Ge [P-3m1], Al substituting for Ge, 1 in 36 by LAK (remark: doubtful: it includes the strain energy of another functional's geometry) -> substitution energy E_sub 0.36 eV
Se [Pm-3m], I substitutional (I_{Se}), 1 in 64 by DFT-r2SCAN (remark: doubtful) -> substitution energy E_sub 0.48 eV
RuTaSb [F-43m], Mn dopant on a Ru site (Mn_{Ru}), 1 in 8 by DFT-PBE -> substitution energy E_sub 1.01 eV
W2SSeTe2 [P3m1], Bi dopant on a Te site (Bi_{Te}) (site 2 of 2), 1 in 8 by PET-OMat-S (machine-learned potential) (remark: doubtful: it includes the strain energy of another functional's geometry) -> substitution energy E_sub 1.17 eV
Al2PAs [P3m1], Te dopant on an As site (Te_{As}), 1 in 9 by rSCAN (remark: doubtful: it includes the strain energy of another functional's geometry) -> substitution energy E_sub 1.65 eV
TiO2 [P3121], Nb dopant on a Ti site (Nb_{Ti}), 1 in 9 by SevenNet-l3i5 (machine-learned potential) -> substitution energy E_sub 1.25 eV
Bi3SbTe6, Se dopant on a Te site (Se_{Te}) (site 3 of 6) in a sheet, 1 in 12 by MACE-MPA-0 (machine-learned potential) -> substitution energy E_sub -0.23 eV
211 MAX phase AlV2C, Si dopant on an Al site (Si_{Al}), 1 in 8 by DFT-r2SCAN -> substitution energy E_sub 0.02 eV
InSb-I, As dopant on a Sb site (As_{Sb}), 1 in 16 by SevenNet-l3i5 (machine-learned potential) -> substitution energy E_sub -0.23 eV
Ir3WO8 [Cmmm], As dopant on an O site (As_{O}) (site 1 of 3), 1 in 16 by vdW-DF-cx -> substitution energy E_sub 4.04 eV
Pt3S2Se4 [C2/m], P dopant on a S site (P_{S}), 1 in 6 by PBE+D3(BJ) -> substitution energy E_sub 0.21 eV
NbSi2C3 [P3m1], B dopant on a C site (B_{C}) (next to 1 Nb and 3 Si), 1 in 12 by PET-OMat-S (machine-learned potential) -> substitution energy E_sub 1.18 eV
delafossite CoPdO2 [R-3m], Sb dopant on a Co site (Sb_{Co}), 1 in 7 by DFT-PBE (remark: doubtful) -> substitution energy E_sub 1.12 eV
MoTiSi [Ima2], Ge dopant on a Si site (Ge_{Si}), 1 in 8 by DFT-r2SCAN -> substitution energy E_sub 0.73 eV
Al3CuCo [P3m1], Au dopant on a Cu site (Au_{Cu}), 1 in 6 by PET-OMat-S (machine-learned potential) -> substitution energy E_sub -0.20 eV
Mg3SbBi [P3m1], Li dopant on a Mg site (Li_{Mg}) (next to 3 Bi and 3 Sb), under -0.8% of biaxial strain in the (0001) plane, 1 in 18 by PET-MAD-S 1.6 (machine-learned potential) -> substitution energy E_sub -0.36 eV
La2Al3In [Pmm2], Ge substituting for Al (next to 3 Al), 1 in 12 by PBE+D3(BJ) (remark: doubtful: it includes the strain energy of another functional's geometry) -> substitution energy E_sub -0.48 eV
BeTe [F-43m], Sb substituting for Te, 1 in 16 by DFT-PBEsol (remark: doubtful) -> substitution energy E_sub 1.67 eV
Z-phase CrNbN, Mo dopant on a Cr site (Mo_{Cr}), 1 in 8 by DFT-PBEsol (remark: doubtful: it includes the strain energy of another functional's geometry) -> substitution energy E_sub 0.00 eV
MoTaS4 [P-6m2], Te dopant on a S site (Te_{S}) (next to 3 Ta), 1 in 16 by rev-vdW-DF2 -> substitution energy E_sub 1.62 eV
Cr3Si-type OsMo3, Au dopant on an Os site (Au_{Os}), 1 in 8 by DFT-PBE (remark: doubtful: it includes the strain energy of another functional's geometry) -> substitution energy E_sub 0.62 eV
MoTaS2Se2 [P3m1], Bi dopant on a Se site (Bi_{Se}) (next to 3 Mo), 1 in 8 by PBE+D3(BJ) -> substitution energy E_sub 1.95 eV
chalcopyrite BeSnAs2 [I-42d], Si substituting for Sn, 1 in 8 by PET-OMat-S (machine-learned potential) -> substitution energy E_sub 0.09 eV
H4MgZnO4 [C2/m], Sb dopant on a Mg site (Sb_{Mg}), 1 in 4 by PET-OMat-S+D3(BJ) (machine-learned potential) -> substitution energy E_sub 5.97 eV
Pb5S3SeTe [R3m], In substituting for Pb (site 1 of 5), 1 in 20 by DFT-PBEsol -> substitution energy E_sub 0.59 eV
CdMgSSe [Pmm2], N dopant on a Se site (N_{Se}) (site 1 of 3), 1 in 6 by SevenNet-0 (machine-learned potential) -> substitution energy E_sub 2.25 eV
YRu2Si2 [I4/mmm], Sb substituting for Si, 1 in 10 by rev-vdW-DF2 (remark: doubtful: it includes the strain energy of another functional's geometry) -> substitution energy E_sub 1.69 eV
TiTaNbC3 [P3m1], Hf substituting for Ti, 1 in 4 by MACE-MPA-0 (machine-learned potential) -> substitution energy E_sub -0.21 eV
H2CdO2 [P-3m1], Al dopant on a Cd site (Al_{Cd}), under +1% of biaxial strain in the (0001) plane (on the ordered crystal's own axes), 1 in 6 by PET-OMat-S (machine-learned potential) (remark: doubtful: it includes the strain energy of another functional's geometry) -> substitution energy E_sub -3.08 eV
Al3PAs2 [Cm], Mg dopant on an Al site (Mg_{Al}) (site 2 of 6), 1 in 18 by PET-OMat-S (machine-learned potential) -> substitution energy E_sub 0.53 eV
ZrHfSr2O6 [I4/m], K dopant on a Sr site (K_{Sr}), 1 in 8 by DFT-PBE -> substitution energy E_sub 4.22 eV
ilmenite-type ZnGeO3, Ga dopant on a Zn site (Ga_{Zn}), 1 in 8 by DFT-PBE -> substitution energy E_sub 0.71 eV